Calculated properties

DFT-LDA run on Pb2AlTaO6 in Fm-3m, No. 225, (001) in-plane biaxial strain of -2% finished: strain energy = 10.98 meV atom⁻¹, direction-averaged in-plane stress σip (positive for tension) = -7.658 GPa